Computed values

According to PBEsol, a neutral vacant Ag site (VAg) (site 4 of 4) in Ag7Cu2 (space group C2/m) (27-atom cell, Cu-rich growth conditions) has a ΔEf of 1.17 eV.

According to r2SCAN, the (101) surface of Ba3Ca4 (space group I4/mmm) (9.2 Å film) has an E_vac − EF of 2.58 eV.

According to PBEsol+D3(BJ), Bi7SbS12 (space group Pm) has a me* of 0.37 mₑ.

At the r²SCAN+rVV10 level, the (110) surface of MgSc2Fe (space group P4/mmm) (film thickness 8.8 Å) shows a D(E) averaged from about 0.2 eV below to about 0.2 eV above EF of 1.056 states/eV per atom.

At the LDA level, the (11-20) surface of HgZnO2 (space group R-3m) (film thickness 9.6 Å) shows an E_vac − E_VBM of 5.82 eV.

At the MS1 level, CsVS2 (space group C2/c) (remark: doubtful: it includes the strain energy of another functional's geometry) shows an E_form of -1.25 eV/atom.

According to r²SCAN+SOC, the (100) surface of ScHfTi2Sb2 (space group I4mm) (film thickness 3.9 Å) has an E_vac − EF of 3.65 eV.

At the PBEsol level, the (100) surface of NbZnGa (space group P4/nmm) (film thickness 3.7 Å) (remark: doubtful) shows a D(E) averaged from about 0.2 eV below to about 0.2 eV above EF of 0.684 states/eV per atom.